Calculated properties

reaction Ni(tmeda)* → Ni* + tmeda* on Si-terminated NiSi2(111) precovered with 5.2 Cl per nm², 1.15 nm² cell, tmeda: tetramethylethylenediamine by r²SCAN+rVV10//rev-vdW-DF2 (remark: this method puts whole depositions too far uphill) => reaction energy for separately adsorbed reactants and products 0.04 eV
added Ag atom in a-Zn2SiO4, charge +1, Fermi level at mid-gap, mean over cells' lowest sites by DD-PBE0 on r²SCAN geometries (remark: not checked against measurements; a learned potential made the glass; the glass settled further in some cells) => solution energy relative to a free Ag atom -2.37 eV
amorphous In-Ga-Zn oxide (In:Ga:Zn = 2:1:3), hydroxyl's O at interstitial H (charge +1) by r²SCAN with half a core hole (remark: such values missed their lab check; a learned potential made the glass; some sites include a lasting rearrangement of the glass) => ⟨E_onset⟩ of the O K edge (mean of 29 sites, σ_abs = 0.25 Mb, broadening 1 eV, aligned to exp. ZnO peak) 533.48 eV, O K-edge XANES onset energy (minimum across 29 sites, 0.25 Mb cross-section criterion, 1 eV broadening, energy scale aligned with the measured ZnO peak) 532.51 eV, highest O K-edge XAS onset energy among 29 sites (at a cross section of 0.25 Mb, broadened by 1 eV, aligned to the experimental ZnO peak) 534.53 eV, 1σ dispersion in the onset position of the oxygen K absorption edge over 29 sites 0.50 eV, site-averaged oxygen K-edge X-ray absorption onset for the 8 atoms bound to 2 indium and 1 zinc (taken at 0.25 Mb after 1 eV broadening and calibration to the experimental peak of ZnO) 533.17 eV, site-averaged O K-edge XANES onset energy (3 sites with 3 In nearest neighbors, 0.25 Mb cross-section criterion, 1 eV broadening, energy scale aligned with the measured ZnO peak) 533.19 eV
ordered Hf0.5Zr0.5O2 (space group Pc, #7), (Al_Zr + Ti_Hf) complex, polar orthorhombic phase, Hf and Zr in alternate (001) planes, charge -2, spin 1/2, about C1 symmetry, nucleus: O with 1 Al at 1.91 Å, 1 Hf at 2.06 Å and 1 Zr at 2.18 Å, 2.79 Å from the atom with the most spin by r²SCAN on HSE06 geometries (remark: in a test radical the isotropic part was over 25% off the all-electron value) => isotropic part of the ¹⁷O hyperfine tensor -3.84 MHz, anisotropic part b of the ¹⁷O hyperfine interaction (A∥ = a_iso + 2b) -0.91 MHz
4H-SiC, (O_C + Sc_Si) complex, on the hexagonal site of C and the quasi-cubic site of Si, net spin 0 μB at charge +1 and 1 μB at charge 0 by DD-r²SCAN (remark: such values missed their lab check) => vertical excitation energy from the defect level to the CBM, initial charge state 0 2.09 eV, vertical transition energy for radiative hole capture, initial charge state 0 1.41 eV
Ti adsorbed on free-standing single-layer 2H-WSe2 with 2% biaxial compressive strain by r²SCAN+rVV10 (remark: the same atoms are lower as another defect; such values missed their lab check) => (+/0) CTL above the VBM 0.91 eV, donor ionization energy (+/0) 0.86 eV, defect level ε(+1/0) with respect to the vacuum level -4.36 eV, acceptor ionization energy (0/−) 1.97 eV, (0/−) CTL below the CBM -0.20 eV, defect level ε(0/-1) with respect to the vacuum level -3.29 eV
gaseous Ru(dmpd)2, name: bis(2,4-dimethylpentadienyl)ruthenium by binary-encounter-Bethe (BEB) theory on G0W0 levels//ωB97X-D3(BJ) (remark: not checked against measurements) => maximum total electron ionization cross section σ_max 46.6 Å², electron energy at the ionization cross section maximum 70 eV
clean Si(001)-2×1, band of the Si-H stretch of SiH bonded to three Si (one mode per cell) at the reacting site after the step GeH3CH3(g) → GeH2CH3* + H* (at the two atoms of one dimer (bare Si and bare Si)), 2.4 nm² cell by r²SCAN+rVV10 (remark: the product may have lower forms) => average interatomic distance in the bonds that stretch 1.493 Å, Cartesian IFC between the bonded atoms in the bond direction 16.1 eV/Å²
Bi (space group R-3m), (11-20) surface, A7 structure, 15.9 Å slab, relaxed in the 1×1 cell, cut between atomic planes 2.27 Å apart, for the Bi atom 1.97 Å below the outermost atom by r2SCAN (remark: may depend on the slab's thickness) => outward displacement from the ideal bulk position 0.11 Å, in-plane displacement from the bulk position 0.08 Å, Bader effective charge Q 0.02 e, nearest-neighbour Bi-Bi distance 3.056 Å
chlorine at the coincidence-lattice interface of copper (111) with the oxygen-terminated (0001) face of α-phase Al2O3, one solute atom per 0.72 nm², matched at 13:4 surface cells, rotated by 13.9°, Al2O3 strained by -4.2% and -4.2% by PBEsol (remark: not checked against measurements; an idealized interface, with no sites tried inside the Al2O3) => segregation energy at the most stable site, relative to a substitutional site in bulk Cu (negative = favorable segregation) -0.62 eV
amorphous gallium zinc oxide with an atomic Ga:Zn ratio of 2:1, O atom (bonded to 3 Ga; 3.32 Å from the defect) at an O vacancy holding one H (charge +1; as H on metal; the missing O was bonded to 2 Ga and 2 Zn; nearest metals Ga at 2.2 Å, Zn at 2.4 Å, Ga at 2.4 Å, Zn at 2.6 Å and Ga at 3.5 Å) by HSE06 on r²SCAN geometries (remark: such values missed their lab check; a learned potential made the glass) => ¹⁷O QCC (C_Q) 5.70 MHz
prereaction complex for gas-phase formation of In(CH3O)2F and HF from In(CH3O)F2 and CH3OH by protonolysis, singlet by ωB97X-D3(BJ) => r_H–F (bond formed during the reaction) 2.35 Å, H-F Mayer bond order (bond formed by the reaction) 0.03